Simulation summary

crystal & space group & method & calculated VBM–CBM gap [eV] & experiment \\
\hline
GaIn$_4$As$_5$ & I-4 & HSEsol & 0.41 & Ga0.2In0.8As (alloy, F-43m): band gap 0.51 eV (film, 300 K, direct; epitaxial single crystal on (100) GaAs, n = 1e17-1e18 cm-3, electroreflectance) \\
AuCsTe$_2$Se & C2/c & HSE06 & 1.40 & - \\